{"formula": "TiN(111), with a full layer of O in the places of the next N, and H on one O in three", "case": "Cl atom (bonded to Hf; accepting an H bond from O; one of 4 alike) of intact adsorbed HfCl4, coverage 1.08 per nm²", "xc": "RPBE ΔSCF on r2SCAN+rVV10 geometries", "remark": "not checked against measurements; an idealized termination", "ΔBE(Cl 2p3/2) vs. Cl bonded to Hf in HfCl4(g) (adsorbate-free surface work function Φ added) [eV]": -3.99}
{"formula": "amorphous Si3N4 surface with 4.3 NH2 nm⁻² and 4.3 NH nm⁻²", "case": "inhibitor layer of hexafluoroacetylacetone (enol) (bound by Hhfac + NH2* → C5HO2F6* + NH3), supercell area of 1.16 nm²", "xc": "r2SCAN+rVV10", "remark": "this method missed its lab check on layers' densities and losses; one patch of a glass that a learned potential made; the slab has a lower form", "saturated surface coverage, with filling stopped when sites run out or the energy gain per further molecule is more than 0.5 eV below that of the first [molecules per nm²]": 1.7}
{"formula": "amorphous In-Ga-Zn oxide (In:Ga:Zn = 2:3:1)", "case": "O atom (bonded to 1 In, 2 Ga and 1 Zn; 2.69 Å from the defect) at an O vacancy holding one H (charge +1; as H on metal; the missing O was bonded to 1 In and 2 Ga; nearest metals Ga at 1.7 Å, In at 2.0 Å, Ga at 2.8 Å, Ga at 2.9 Å and Ga at 3.3 Å)", "xc": "HSE06 on r2SCAN geometries", "remark": "such values missed their lab check; a learned potential made the glass", "¹⁷O NMR quadrupolar coupling parameter C_Q [MHz]": 3.29}
{"formula": "gaseous WF4Cl2⁺", "case": "doublet, cation of: dichlorotetrafluorotungsten", "xc": "ωB97X-D3(BJ)", "ZPVE [eV]": 0.343, "min. harmonic vib. freq. [cm^-1]": 81, "maximum harmonic vibrational wavenumber [cm^-1]": 804}
{"formula": "aqueous cleavage of the Si-O bond of Si(CH3)(OH)2-OSiH3 (a cluster model of a low-k organosilicate) by HO2⁻ (keeping its O-O bond)", "case": "extra explicit waters: 3, etchant: 1 M, mechanism: associative", "xc": "ωB97M-V/SMD//B3LYP-D4", "remark": "this method missed its lab check", "electronic energy of the reactant complex relative to the isolated reactants [kJ mol⁻¹]": -73.2, "electronic energy of the first saddle point (Si–O bond formation) measured from the separated reactants [kJ mol⁻¹]": -36.4, "electronic energy of the intermediate adduct with respect to the isolated reactants [kJ mol⁻¹]": -54.4, "electronic energy of TS2 (Si-O bond cleavage) relative to the separated reactants [kJ mol⁻¹]": -20.8, "relative electronic energy of the product complex (separated reactants set to zero) [kJ mol⁻¹]": -61.5}
{"formula": "S–Mo pair (neutral atoms, isolated)", "case": "lowest electronic state found, classical scattering, repulsive part of the potential, vs. center-of-mass energy", "xc": "scalar-relativistic LDA", "remark": "not checked against measurements", "momentum-transport cross section for collisions at 100 eV [Å²]": 3.76, "momentum-transport cross section for collisions at 300 eV [Å²]": 2.33, "momentum-transport cross section for collisions at 1000 eV [Å²]": 1.17, "momentum-transport cross section for collisions at 3000 eV [Å²]": 0.566}
{"formula": "gas-phase reaction GaMe2(CF3) → GaMe(CF3) + Me", "xc": "a collision-limit estimate on CCSD(T)//PBE0-D3(BJ)", "remark": "not checked against measurements", "maximum possible log10 k∞ at 200 °C, k∞ in s⁻¹": -18.3, "maximum possible log10 k∞ at 300 °C, k∞ in s⁻¹": -12.1, "maximum possible log10 k∞ at 400 °C, k∞ in s⁻¹": -7.7}
{"formula": "wurtzite Al0.75Sc0.25N with Ge on 6.25% of the cation sites and compensating vacancies on 2.08% of the cation sites", "case": "stress-free, one quasi-random Al32Sc12Ge3N48 cell", "xc": "HSE06 on r2SCAN+rVV10 geometries", "remark": "this method missed its lab check", "theoretical band gap (counting any defect levels) [eV]": 3.87}
{"formula": "CuAl2", "sg": "#140", "case": "Cu vacancy defect", "xc": "PBEsol", "remark": "the same calculation in r2SCAN missed its lab check on diffusion in compounds", "migration barrier in the basal plane [eV]": 1.42, "Ea for diffusion in the a–b plane, formation energy included, stoichiometric material at 300 °C [eV]": 2.25, "migration energy along the c axis [eV]": 0.82, "Ea of diffusion along [001], formation energy included, stoichiometric material at 300 °C [eV]": 1.65}
{"formula": "gaseous C2Cl4⁺", "case": "doublet, cation of: tetrachloroethylene", "xc": "ωB97X-D3(BJ)", "Hirshfeld atomic charge of each Cl [e]": 0.22, "Hirshfeld atomic charge of each C [e]": 0.06, "Hirshfeld ρs per Cl atom": 0.13, "Hirshfeld ρs per C atom": 0.24}
{"formula": "F-43m phase of SiGe with Ga-for-Ge substitution at 6.25% of the Ge positions (doping level 1.5×10²¹ cm⁻³)", "case": "atomically ordered alloy, neutral dopants on a regular lattice, r2SCAN cell of the dopant-free crystal, SOC off", "xc": "LAK on r2SCAN geometries", "remark": "not checked against measurements", "CBM-referenced L-valley energy of the dopant-free host [eV]": 0.451, "shift of the L-point conduction band valley relative to EC after doping [eV]": 0.028}
{"formula": "antipolar Pbca ZrO2 co-doped with 6.25% La and 6.25% Gd on the cation sublattice and charge-compensated by 3.12% vacancies on the O sublattice", "case": "zero external stress, random alloy modelled by one Zr28La2Gd2O62 SQS", "xc": "r2SCAN+rVV10", "average volume per cation [Å³]": 34.92}